[HSE06] InAl4Sb4As (Cm): ρ = 4.505 g cm⁻³, nearest-neighbor distance averaged over all atoms = 2.610 Å, cell length a = 14.38 Å, unit-cell edge length b = 4.343 Å, cell parameter along the c axis = 10.65 Å, conventional-cell β = 119.5 degrees
[r²SCAN] Ba3CaO4 (Pm-3m): ρ = 5.420 g cm⁻³, nearest-neighbor distance averaged over all atoms = 2.704 Å, cell length a = 5.407 Å, average distance between Ba and its 6 nearest neighbours = 2.704 Å, average distance between Ca and its 6 nearest neighbours = 2.704 Å
[r²SCAN] BaSrLa2Ag8 (Immm): ρ = 7.072 g cm⁻³, nearest-neighbor distance averaged over all atoms = 2.979 Å, cell length a = 4.774 Å, unit-cell edge length b = 8.368 Å, cell parameter along the c axis = 16.06 Å, average Ag-site bond length (3 nearest neighbors) = 2.773 Å
[r²SCAN] Rb3La3S3Te2Se (Cm): ρ = 4.396 g cm⁻³, nearest-neighbor distance averaged over all atoms = 3.110 Å, cell length a = 7.748 Å, unit-cell edge length b = 13.42 Å, cell parameter along the c axis = 8.426 Å, conventional-cell β = 107.9 degrees
[GGA-PBEsol] BaCa8As6 (R-3): ρ = 3.462 g cm⁻³, nearest-neighbor distance averaged over all atoms = 2.922 Å, cell length a = 8.295 Å, cell parameter along the c axis = 21.92 Å, mean first-shell distance at the Ca site = 3.210 Å
[r²SCAN] NaAuHPS4 (P1): ρ = 3.374 g cm⁻³, nearest-neighbor distance averaged over all atoms = 1.983 Å, cell length a = 6.211 Å, unit-cell edge length b = 6.283 Å, cell parameter along the c axis = 6.364 Å, average distance between Au and its 2 nearest neighbours = 2.301 Å
[r²SCAN] InB4P3As2 (R3m), at 1.5 GPa: ρ = 4.473 g cm⁻³, nearest-neighbor distance averaged over all atoms = 2.039 Å, average B-site bond length (4 nearest neighbors) = 1.989 Å
[r²SCAN] PtAg2Zn3 (P4/mmm): ρ = 11.14 g cm⁻³, nearest-neighbor distance averaged over all atoms = 2.701 Å, cell length a = 2.888 Å, cell parameter along the c axis = 10.84 Å, average Ag-site bond length (12 nearest neighbors) = 2.807 Å
[r²SCAN] Nb2C (P42/mnm): ρ = 7.678 g cm⁻³, nearest-neighbor distance averaged over all atoms = 2.154 Å, cell length a = 5.159 Å, cell parameter along the c axis = 3.215 Å, average Nb-site bond length (3 nearest neighbors) = 2.181 Å; vs measured: Nb2C (β, hexagonal): density = 7.85 g/cm³ (X-ray density)
[r²SCAN] MoIr2Zn (P4/mmm): ρ = 15.95 g cm⁻³, nearest-neighbor distance averaged over all atoms = 2.670 Å, cell length a = 2.814 Å, cell parameter along the c axis = 7.177 Å, average Ir-site bond length (12 nearest neighbors) = 2.724 Å
[r²SCAN] Ba2SrNb2O8 (R-3m): ρ = 5.083 g cm⁻³, nearest-neighbor distance averaged over all atoms = 2.008 Å, cell length a = 6.030 Å, cell parameter along the c axis = 21.05 Å, average Nb-site bond length (4 nearest neighbors) = 1.847 Å
[r²SCAN] TiTa2CN2 (P-3m1): ρ = 11.91 g cm⁻³, nearest-neighbor distance averaged over all atoms = 2.167 Å, cell length a = 3.094 Å, cell parameter along the c axis = 7.566 Å, average Ta-site bond length (6 nearest neighbors) = 2.204 Å